DFT results

One He atom in Si₂₇C₁₈O₄₅H₅₄ model of porous organosilicate glass (SiCOH) with two methyls for every three silicon atoms (at rest in the deepest energy well of a single cell, centered 2.72 Å from the closest atom of the undisturbed matrix, with a closest contact of 2.75 Å between He and H) was studied in r2SCAN+rVV10 (remark: the glass is a bond-switching model), where its Bader effective charge of helium equals -0.01 e, its max. glass-atom displacement equals 0.03 Å and its strain energy stored in the glass equals 0.00 eV.
A Zn atom (bonded to 4 O at 1.95 to 2.02 Å) (the higher in coupling of 2 such) in amorphous In-Zn-O with In:Zn = 1:3 (defect-free quenched configuration #2) was studied in HSE06 on r2SCAN geometries (remark: such values missed their lab check; a learned potential made the glass), where its ⁶⁷Zn quadrupolar coupling constant C_Q equals -12.1 MHz.
Within r2SCAN, polar orthorhombic (Pca21) Hf0.5Zr0.5O2 with Sc on 12.5% of the cation sites and Nb on 12.5% of the cation sites (stress-free, one quasi-random Hf12Zr12Sc4Nb4O64 cell, uniform polarization reversal with oxygen crossing the cation planes, through Pbcm) (remark: not checked against measurements) is found to have a switching barrier E_b of 143.8 meV per formula unit, a ΔE between final and initial polarization states, E_final − E_initial, with dopants kept on their original sites of 1.5 meV per formula unit and a spontaneous polarisation along c, taken as half the switched charge of 68.9 μC cm⁻².
Within HISS, a vacancy of O next to interstitial H in InGaZnO4 in P2/m (with its cations ordered, on the O site with 3 In + 1 Zn neighbours at a mean 2.12 Å, net spin 1 μB at charge +2 and 0 μB at charge +1, in a metastable form at charge +1) (remark: one charge is never the lowest (negative U); the pair isn't bound at some charges; one vibration describes it poorly; such barriers missed their lab check, and real ones can be far lower) is found to have a Marcus electron-capture barrier, q = +2 of 0.00 eV, a ΔE_b for hole capture, q = +1 (classical, from potential energy curves along the configuration coordinate) of 0.62 eV and a Marcus barrier for hole capture in charge state +1 of 0.56 eV.
polar orthorhombic (Pca21) ZrO2 with Ce on 6.25% of the cation sites ((001) film at +2% biaxial strain, one quasi-random Zr30Ce2O64 cell, single domain, axis 1 the long one and 3 along the polarization as counted from fluorite) was studied in PBEsol (remark: not checked against measurements), where its elastic stiffness constant C11 equals 242 GPa, its elastic stiffness constant C22 equals 343 GPa, its elastic stiffness constant C33 equals 326 GPa, its elastic stiffness constant C23 equals 109 GPa, its elastic stiffness constant C13 equals 75 GPa and its elastic stiffness constant C12 equals 79 GPa.
the (32-51) twin boundary in WC-type WC was studied in r2SCAN (remark: not checked against measurements; a lower structure may exist), where its grain boundary formation energy equals 4.222 J/m² and its excess volume per unit interface area equals 0.40 Å.
Within PBEsol, the band of the bend of NH bonded to Hf and Si (one mode per cell) at the reacting site after the step N-H* + HfCp(NMe2)3 → N-Hf(C5H5)(NMe2)2* + HNMe2 on β-Si₃N₄(0001) with 6.0 NH₂/nm² and 6.0 NH/nm² (supercell cross-section 1.5 nm²) (remark: not checked against measurements; the product may have lower forms) is found to have an out-of-plane IR intensity per cell of 72 km/mol.
Within r2SCAN+rVV10, polar orthorhombic (Pca21) ZrO2 with Al on 6.25% of the cation sites and Ta on 6.25% of the cation sites ((001) film at -2% biaxial strain, one quasi-random Zr28Al2Ta2O64 cell, single domain, axis 1 the long one and 3 along the polarization as counted from fluorite) (remark: not checked against measurements) is found to have an elastic stiffness constant C44 of 88 GPa, an elastic stiffness constant C55 of 91 GPa and an elastic stiffness constant C66 of 119 GPa.
Within optB88-vdW//rev-vdW-DF2, cyclo[CH(SiCl)CHCHCHCH]/δ-Ni₂Si(100), Ni-terminated (axes b < a < c) (remark: the same calculation in rev-vdW-DF2 missed its lab check; some starts fell apart, so it may be short-lived) is found to have an E_f (vs. HCl(g), SiH₄(g), CH₄(g), H₂(g)) of 2.75 eV.
Within LAK on r2SCAN geometries, an O atom (bonded to 2 In and 2 Zn at 2.04 to 2.29 Å) in amorphous In-Ga-Zn oxide (In:Ga:Zn = 5:1:6) (defect-free, quenched sample 3) (remark: such values missed their lab check; a learned potential made the glass) is found to have a ¹⁷O quadrupolar coupling constant C_Q of 3.60 MHz.
zinc blende Ga₀.₇₅Sc₀.₂₅N doped with 2.08% Gd on the cation sites (0 GPa, Ga₃₅Sc₁₂GdN₄₈ quasirandom supercell, single configuration) was studied in r2SCAN+rVV10, where its effective coordination number (ECN) of Ga equals 4.0, its mean bond distance of Ga to its bonded neighbours equals 1.961 Å, its effective coordination number (ECN) of Sc equals 4.0, its mean bond distance of Sc to its bonded neighbours equals 2.069 Å, its effective coordination number (ECN) of Gd equals 4.0 and its mean bond distance of Gd to its bonded neighbours equals 2.218 Å.
a free-standing ZrO₂ slab (parent phase: polar orthorhombic Pca21, orientation: (101), cation layers: 8) (polar axis ∥ c, double-sided HF adsorption at 3 per 37 Å² per face) was studied in one-shot HSE06 on r2SCAN+rVV10 orbitals and geometries (remark: not checked against measurements; it may have no barrier to the lower form; sensitive to the arrangement of H; only metastable; the k-mesh can miss a band edge), where its ionisation energy of the positively polarised face equals 6.09 eV, its IP (P⁻ surface) equals 8.30 eV, its χ (P⁺ surface) equals 1.41 eV, its electron affinity of the negative polar surface equals 3.62 eV and its calculated energy band gap (counting any surface states) equals 4.68 eV.
Within rev-vdW-DF2 with spin-orbit coupling, a 4-layer stack of H-MoTe2 in AbA CaC AcA CbC stacking (stacking listed bottom to top, anions in uppercase) (remark: not checked against measurements) is found to have a layer-projected weight of the conduction band minimum (CBM) on layer 1 from the bottom of 10 %, a layer-projected weight of the conduction band minimum (CBM) on layer 2 from the bottom of 40 %, a layer-projected weight of the conduction band minimum (CBM) on layer 3 from the bottom of 40 % and a layer-projected weight of the conduction band minimum (CBM) on layer 4 from the bottom of 10 %.
A free-standing 0.39 nm thick (001) film of WSi2 in I4/mmm (3 atomic layers, both faces Si-terminated and cut 1.29 Å above the next W layer) was studied in PBEsol on rescaled r2SCAN geometries (remark: a lower magnetic state may have been missed), where its DOS at E_F equals 1.20 states/(eV atom).
Within a collision-limit estimate on PBE0-D3(BJ), the gas-phase reaction MnCp(CO)2(py) → MnCp(CO)2 + pyridine (py: pyridine) (remark: not checked against measurements; a ground state's spin is unsure) is found to have an upper bound on log10(k∞/s⁻¹) at 200 °C of 7.9, an upper bound on log10(k∞/s⁻¹) at 300 °C of 10.1 and an upper bound on log10(k∞/s⁻¹) at 400 °C of 11.7.
silicon in place of carbon close to where SiO₂ meets the polar surfaces of the 4H polytype of SiC (SiC side of interface 1 between Si-face 4H-SiC(0001) and SiO₂, depth 6.4 Å, site with bonds to 4 Si) was studied in HSE06 (remark: one site in one model), where its net spin moment of the cell at charge +2 equals 0.00 μ_B, its closest-neighbor bond length of the Si atom, to another Si, charge state +2 equals 2.175 Å and its intrinsic atomic orbital (IAO) partial charge of Si in charge state +2 equals -0.01 e.
the reaction NiCp(NO)* → Ni(cyclo[CCHCHCHCH])(NO)* + H* on Si-terminated NiSi2(111) was studied in rev-vdW-DF2 (remark: this method puts whole depositions too far uphill), where its reaction energy with each species adsorbed separately equals -0.26 eV.
[VOCl₂(H₂O)₃]⁺(aq) (singlet state, distorted octahedral geometry) was studied in B3LYP-D4/C-PCM with no outer waters, where its harmonic frequency of the highest-energy normal mode equals 3816 cm-1.
Within r2SCAN, an isolated 1.07 nm thick (100) slab of Cu in Fm-3m (6 atomic layers thick, top surface covered by an ordered fluorine overlayer at 7.8 atoms nm⁻², T = 300 K, current ∥ [001]) (remark: not checked against measurements) is found to have a G_ball/W (ΔE_F = -0.2 eV) of 9.70 G₀/nm, a G_ball/W (ΔE_F = -0.1 eV) of 8.47 G₀/nm, a G_ball/W (ΔE_F = +0.1 eV) of 8.98 G₀/nm and a G_ball/W (ΔE_F = +0.2 eV) of 11.3 G₀/nm.
The reaction Si-H + HF → Si-F + H2 of one molecule with one Si-H bond in hydrogenated amorphous silicon, with 10% H (modelled as H12Si108) (at one 1.49 Å bond picked for a low transition state, with the attacked Si bonded to H at 1.49, H at 1.49, Si at 2.30 and Si at 2.30 Å, and the leaving H to Si at 1.49 Å, the 1st of 2 such) was studied in r2SCAN+rVV10 (remark: a learned potential made the glass; other bonds change too; some cells of the glass have a lower form; the highest of 2 saddles), where its ZPE correction to the TS energy (relative to the gas-phase molecule and the empty glass) equals -0.02 eV.
β-phase Ga₂O₃ (C2/m) doped on Ga sites to In/(In + Ga) = 1.67 at.% (6.3×10²⁰ In atoms/cm³) (dopants: neutral and periodic, site neighbors: 6 O, lattice: undoped r2SCAN, SOC: off) was studied in r2SCAN (remark: not checked against measurements), where its shift of the valence band maximum on doping, referenced to the host atomic cores equals -0.006 eV, its VBM spectral weight equals 99 %, its proportion of the VBM wavefunction residing on In equals 0.2 %, its ΔE_C on doping (host-core aligned) equals 0.006 eV, its Bloch character retained by the conduction band edge equals 100 % and its fraction of the conduction band edge state on indium equals 1.6 %.
Within LC-ωPBE-D3(BJ)/SMD//B3LYP-D4, B-O bond breaking by aqueous HF etchant in a B(OH)₂-OSi(OH)₃ cluster model of BSG (borosilicate glass) (microsolvated by 3 extra waters, 1 mol/L etchant, associative route) (remark: this method missed its lab check) is found to have a relative Gibbs energy of the pre-reactive complex (25 °C, separated reactants as zero) of 17.6 kJ mol⁻¹, a Gibbs free energy of the first transition state (B-F bond formation and H transfer) relative to the separated reactants at 25 °C of 52.5 kJ mol⁻¹, a ΔG(INT1, adduct) at 25 °C relative to separated reactants of 20.7 kJ mol⁻¹, a Gibbs free energy change from the separated reactants to the second intermediate, an adduct, at 25 °C of 32.2 kJ mol⁻¹, a Gibbs free energy of TS3 (B-O bond cleavage) relative to the separated reactants at 25 °C of 47.0 kJ mol⁻¹ and a Gibbs free energy of the product complex relative to the separated reactants at 25 °C of 18.8 kJ mol⁻¹.
The reaction Ti-O + H2O → Ti-OH + H-O of one molecule with one Ti-O bond in a-TiSi₂O₆ (attack on the Ti of an TiO4 unit at one 1.75 Å bond chosen for a low saddle point, leaving O shared by 2 Ti with a bridging angle of 99°) was studied in r2SCAN on r2SCAN+rVV10 geometries (remark: barely checked against measurements; a learned potential made the glass; other bonds change too; probably about 0.2 eV too low, to judge by coupled cluster on molecules; the search is unsure in glasses with a metal; the attacked bond doesn't fully break; counted from a lower form of the glass), where its relative TS energy ΔE_TS (w.r.t. the gas-phase reactant and guest-free glass) equals -0.15 eV.
atomic S adsorbed on bare NiSi(010), in the setting Pnma, whose b is the shortest axis (coverage 0.89 per nm²) was studied in RPBE (remark: not checked against measurements; the thin slab distorts; the surface is metastable, as it has a lower form; a bond of the surface opens), where its E_ad (negative values indicate attraction to the surface) equals -4.43 eV.
Within transition-state theory on optB88-vdW//r2SCAN+rVV10, the reaction HfI4 → HfI3* + I* at a full inhibitor layer of acetic acid (bound by AcOH → C2H3O2* + ½ H2; 7.6 per nm²) on clean (0001) facet of Ru (lateral cell area 1.57 nm², under 10 Pa of gas) (remark: not checked against measurements; from a constrained structure, not a true saddle; the inhibitors move aside, over an unknown barrier; the top may be a constrained point on the way into the layer; with estimated vibrations) is found to have a log10 of the net turnover frequency in s⁻¹ at 150 °C, neglecting competing reactions of -10.0, a log10 of the net turnover frequency in s⁻¹ at 250 °C, neglecting competing reactions of -8.3 and a log10 of the net turnover frequency in s⁻¹ at 350 °C, neglecting competing reactions of -7.2.
Within rev-vdW-DF2//r2SCAN+rVV10, the reaction O-H* + Hf(MeCp)2Me(OMe) → O-Hf(MeCp)2Me* + MeOH (Hf(MeCp)2Me(OMe) = methoxo(methyl)bis(methylcyclopentadienyl)hafnium) on a-Ta₂O₅ (4.7 OH/nm²) (simulation cell cross-section 1.27 nm²) (remark: r2SCAN+rVV10 missed its lab check on barriers; one patch of a glass that a learned potential made; the adsorbed molecule has a nearly broken bond; the slab has a lower form) is found to have an activation barrier from the adsorbed state of 0.69 eV.
Within LDA, w-GaN:Sc with Sc at 8.33% of cation sites ((0001) growth plane, -2% biaxial strain, disorder represented by a single quasi-random Ga₄₄Sc₄N₄₈ supercell) (remark: not checked against measurements) is found to have a cell parameter a of 3.116 Å and a c-axis lattice parameter of 5.216 Å.
Within LAK + Landauer transport, the Σ35 (513)[11-2] symmetric tilt grain boundary in fcc Ag (remark: the same calculation in r2SCAN missed its lab check) is found to have a specific resistance of 0.0918 fΩ m², a ⟨R⟩, average electron reflection probability of 7.56 % and a Landauer conductance divided by cross-sectional area of 0.8238 ×10¹⁵ S/m².
Within RPBE//rev-vdW-DF2, SiBrCl₃* → SiBrCl₂* + Cl* on the Si-terminated NbSi₂(10-12) surface (remark: not checked against measurements) is found to have a reaction energy with each species adsorbed separately of -0.72 eV.
Within DD-PBE0 on HSE06 geometries, an O self-interstitial complexed with substitutional Hf on the Si site in low quartz (SiO₂) (charge -1, spin 1/2, about C1 symmetry, nucleus: Si with 5 O at 1.65 to 1.79 Å, 1.79 Å from the atom with the most spin) (remark: the isotropic part lacks core polarization) is found to have an isotropic HFCC of ²⁹Si of 52.6 MHz and a ²⁹Si anisotropic hyperfine parameter b (with A∥ = a + 2b) of -1.58 MHz.
CH₃C(CH₃)O* -> CH₃CCH₃* + O* on γ-TiAl(110) with Al termination was studied in optB88-vdW//rev-vdW-DF2 (remark: not checked against measurements), where its reaction energy with each species adsorbed separately equals -0.91 eV.
Within PBEsol, tetragonal (P42/nmc) Hf0.5Zr0.5O2 with Gd on 6.25% of the cation sites and compensating vacancies on 1.56% of the O sites (clamped to the polar phase's (001) plane at -1% biaxial strain, in its own lowest orientation, one quasi-random Hf15Zr15Gd2O63 cell) (remark: the same calculation in r2SCAN+rVV10 missed its lab check; the tetragonal cell is distorted, and is tetragonal only on average) is found to have a total energy relative to the ferroelectric orthorhombic (Pca2_1) film of 24.5 meV per formula unit.